Calculated properties

## cubic CoSi2 [Fm-3m], osmium diffusing by the vacancy mechanism, substitutional on the Co site, paired with V_Co
RPBE on r2SCAN geometries results
remark: not checked against measurements; an upper bound; activation energies built on it missed their lab check
migration barrier (in all three dimensions): 2.04 eV
top of the highest hop in which the guest moves (above the lowest guest-vacancy pair): 1.55 eV

## interstitial oxygen close to the interface between Al2SiO5 and GaN(0001), 5.4 Å into the GaN from interface 2, the N face, (000-1), of GaN against Al2SiO5, bonded to 4 Ga at charge +2, bonded to 3 Ga at charge -2
HSE06 results
remark: one site in one model
net spin moment (charge state -1): 1 μB
length of the O atom's shortest bond, to Ga (charge state -1): 1.806 Å
intrinsic atomic orbital (IAO) charge of the O atom (charge state -1): -0.71 e
largest Hirshfeld spin of one atom, on N (charge state -1): 0.53 μB

## m-HfO2, Ca_Hf-H_i complex, total spin moment of 0 μB in the +1 charge state and 1 μB in the 0 charge state, with a metastable structure in the 0 charge state
HISS results
remark: one charge is never the lowest (negative U); such values missed their lab check
relaxation energy (charge 0, from the geometry of charge +1): 4.73 eV

## fluorinated hexagonal (wurtzite) ZnO(10-10) with a surface F density of 11.9 nm⁻², surface Zn atom (bonded to O and 2 F, and to N of the adsorbate; 0.2 Å below the adsorbate-free surface's top heavy atom) beside intact adsorbed pyridine, adsorption density 0.75 nm⁻²
PBEsol ΔSCF on r2SCAN+rVV10 geometries results
remark: its lab check passed, but had no case like this; the surface is metastable, as it has a lower form; its calibration, in a metal, may not carry over; a bond of the surface opens
core-level Zn 2p3/2 binding energy (from the vacuum level of the adsorbate-free surface, calibrated to one measured line): 1028.14 eV

## anatase (TiO2), Y_Ti defect
DD-RSH-CAM results
remark: a charge may not be stable; this method missed its lab check
transition level above valence band (+2/+1): 1.51 eV
transition level below conduction band (+2/+1): 3.15 eV
transition level above valence band (+1/0): 1.52 eV
transition level below conduction band (+1/0): 3.14 eV

## NH2-terminated α-cristobalite SiO2(101) (4.9 NH2/nm²), Br atom (no bond to the surface; accepting 2 H bonds from N) of reacted HBr (split into Br (with no bond to the surface) and H (on N)), adsorption density 0.61 nm⁻²
r2SCAN+rVV10 results
remark: one of several forms of this termination; the surface is metastable, as it has a lower form; other products may be lower
shortest hydrogen-bond length from H to its acceptor (accepted from N): 2.01 Å
height above the adsorbate-free surface's top heavy atom: 1.6 Å

## C diffusion away from the bulk at the Al-terminated Al3Ta(110) surface, C areal density 1.4 nm⁻², from the energetically preferred site 2.15–5 Å below the surface to that in the top 2.15 Å
r2SCAN+rVV10 + harmonic transition-state theory on rescaled rev-vdW-DF2 geometries and vibrations results
remark: not checked against measurements; a whole plane shifted sideways, so it may depend on the slab's size; a lower route may have been missed
log10 of the rate constant in s⁻¹ (200 °C): -11.3
log10 of the rate constant in s⁻¹ (300 °C): -7.0
log10 of the rate constant in s⁻¹ (400 °C): -4.0

## intermediate in the aqueous cleavage of the Si-C bond of Si(OSiH3)(OH)2-CH3 (a cluster model of a low-k organosilicate) by HF with H3O⁺, 3 further explicit waters, etchant at 1 mol/L, its parts already together, associative path; at this point: adduct
ωB97M-V/SMD//B3LYP-D4 results
Si-C Wiberg bond order (bond to the leaving group): 0.80
intrinsic atomic orbital charge on the central Si: 1.84 e
intrinsic atomic orbital charge on the leaving C: -0.92 e
Si-F Wiberg bond order (new bond): 0.51

## Al(CH3)3Cl* → Al(CH3)3* + Cl* on W(110)
harmonic transition-state theory on rev-vdW-DF2 results
remark: this method missed its lab check on barriers; a bond is so stretched that an adsorbate may be little more than its pieces; only an estimate, as no saddle converged; further bonds break past the saddle
log10 of the forward rate constant in s⁻¹ (200 °C): 9.9
log10 of the forward rate constant in s⁻¹ (300 °C): 10.3
log10 of the forward rate constant in s⁻¹ (400 °C): 10.6

## isolated V atom on free-standing monolayer octahedral (1T) PtSe2 with one Pt site vacant
rev-vdW-DF2 on r2SCAN+rVV10 geometries results
remark: the same calculation in r2SCAN+rVV10 missed its lab check; the top is a crossing of two electronic states
energy relative to the free atom (at the transition state for passing through): -3.03 eV
energy relative to an adatom on the pristine sheet (at the transition state for passing through): 0.05 eV

## bare A face of InP(111) reconstructed with 2×2 periodicity, reaction P2(g) → P2* (adsorption of a growth species), surface cell area 1.80 nm²
HSE06-D3(BJ)//r2SCAN+rVV10 results
remark: not checked against measurements
adsorption energy (negative if bound): -1.36 eV

## HCHO* → HCO* + H* on Ru(0001) already carrying 2.9 × 10¹⁴ CH2CHCH2/cm², 1.02 nm² surface supercell
harmonic transition-state theory on rev-vdW-DF2 results
remark: this method missed its lab check on clean surfaces' barriers
log10 of the forward rate constant in s⁻¹ (200 °C): 12.3
log10 of the forward rate constant in s⁻¹ (300 °C): 12.5
log10 of the forward rate constant in s⁻¹ (400 °C): 12.6